Computed values

## 4H-silicon carbide in P63mc, Cu_Si defect, 4H polytype, charge -1, spin 1, on the hexagonal site of Si, about C3v symmetry, nucleus: C with 3 Si at 1.82 Å and 1 Cu at 2.00 Å, 2.0 Å from the atom with the most spin
DD-PBE0 on HSE06 geometries results
remark: not fully relaxed
isotropic ¹³C hyperfine coupling constant: -3.07 MHz
¹³C anisotropic hyperfine parameter b (A∥ = a + 2b): -0.44 MHz
net spin within the atom's Voronoi cell: 0.033 electrons